Calculated properties

compound	symmetry	case	method	remark	highest-frequency Γ mode without LO–TO splitting [cm⁻¹]
copper(I) tetrabromoaluminate	I-4	-	r2SCAN	without LO-TO splitting	384
CGaLaTi<sub>2</sub>	P4/mmm	-	PET-OMat-S (machine-learned potential)	without LO-TO splitting	516
Cd2Zn2SSe3	P3m1	-	PET-OMAD-S (machine-learned potential)	without LO-TO splitting	308
AlMgYZn<sub>2</sub>	I-4m2	-	PBEsol	without LO-TO splitting	305
B<sub>2</sub>CoNi	Amm2	-	HSE12s	without LO-TO splitting	781
FeB-type titanium monosilicide	-	shear strain of +3.38% between the [100] and [010] directions	CHGNet 0.3.0 (machine-learned potential)	without LO-TO splitting	364
Ru2AlSi	Fm-3m	-	PBEsol	without LO-TO splitting	356
AuGaTe<sub>2</sub>	I-42d	using the AgGaTe<sub>2</sub> cell parameters	r2SCAN	without LO-TO splitting	190
As<sub>2</sub>H<sub>2</sub>O<sub>6</sub>Ti	P-3	using the TiAs<sub>2</sub>O<sub>6</sub>F<sub>2</sub> cell parameters	rVV10	without LO-TO splitting	2124
AsMgPSi	I2<sub>1</sub>2<sub>1</sub>2<sub>1</sub>	-	AM05	without LO-TO splitting	468
ordered BeCdS<sub>0.5</sub>Te<sub>1.5</sub>	Pmm2	-	PBEsol	without LO-TO splitting	491
CuIr<sub>2</sub>Zn	P4mm	-	LDA	without LO-TO splitting	236
CsMg4PAs2	P4/mmm	at 3 GPa	HISS	without LO-TO splitting	346
FLiSSr	P4/nmm	-	PET-MAD-S 1.6 (machine-learned potential)	without LO-TO splitting	471
Cs<sub>2</sub>MgS<sub>4</sub>Si	I-42m	-	PET-OMAD-S (machine-learned potential)	without LO-TO splitting	493
Ga2Al2As3Sb	C2	-2% biaxial strain in the (001) plane	r2SCAN	without LO-TO splitting	367
HfS<sub>2</sub>Se<sub>4</sub>Zr<sub>2</sub>	P3m1	(0001) in-plane biaxial strain of -1.5%	PET-OMAD-S+D3(BJ) (machine-learned potential)	without LO-TO splitting	339
ordered MgS<sub>0.4</sub>Te<sub>0.6</sub>	I-4m2	shear strain of +3.6% between the [110] and [001] directions	PBEsol	without LO-TO splitting	331
Ga<sub>2</sub>InSb<sub>3</sub>	Cmc2<sub>1</sub>	-	PBEsol	without LO-TO splitting	215
NaO<sub>2</sub>Sc	I-42d	-	HSE06	without LO-TO splitting	694
AsCu<sub>3</sub>Se<sub>4</sub>	P-43m	-	LDA	without LO-TO splitting	230
FeRuScTi	F-43m	-	MACE-MPA-0 (machine-learned potential)	without LO-TO splitting	254
GeHfO3	P21/m	-	PET-OMAD-S (machine-learned potential)	without LO-TO splitting	665
fluorite-type AuIn<sub>2</sub>	-	-1.6% uniaxial deformation along [111]	PBEsol+SOC	without LO-TO splitting	128
SnTaV<sub>2</sub>	Cmcm	(001) in-plane biaxial strain of -1.5%	PBEsol	without LO-TO splitting	307
TaNbPt2	C2/m	+2.4% biaxial strain in the (001) plane	PET-MAD-S 1.6 (machine-learned potential)	without LO-TO splitting	227
Ta₂NbAsSb₂	Amm2, #38	-	PBEsol	without LO-TO splitting	247
ordered Sn<sub>0.25</sub>Ge<sub>0.75</sub>O	P1	-	rVV10	without LO-TO splitting	533
N<sub>4</sub>VW<sub>3</sub>	Amm2	-	PET-OMAD-S (machine-learned potential)	without LO-TO splitting	594
hexagonal perovskite barium nickelate	-	-3% uniaxial deformation along [0001]	HISS+SOC	without LO-TO splitting	722
pyrite-type magnesium peroxide	-	(001) in-plane biaxial strain of -4.5%	r2SCAN	without LO-TO splitting	942
BaMgCu2Si2	P-3m1	-	MACE-MPA-0 (machine-learned potential)	without LO-TO splitting	276